[transition-state theory on HSE06-D3(BJ)//r2SCAN+rVV10 (no better than guessing on published processes)] oxidised-Co model wurtzite CoO(0001) with 5.7 bridging OH per nm² relative to amorphous SiO2 with 4.1 OH per nm², initial uptake of bis(cyclopentadienyl)dimethylhafnium with no inhibitor, precursor partial pressure 10 Pa (remark: r2SCAN+rVV10 missed its lab check on sticking probabilities; first steps on ideal surfaces, not a film's selectivity; one patch of a glass that a learned potential made; the slab has a lower form; this approach missed its lab check on selectivity; uptake on oxidised Co is rough): decimal log of the ratio of uptake rates on oxidized Co and on SiO2 at 150 °C = -3.4, decimal log of the ratio of uptake rates on oxidized Co and on SiO2 at 250 °C = -3.9, decimal log of the ratio of uptake rates on oxidized Co and on SiO2 at 350 °C = -4.2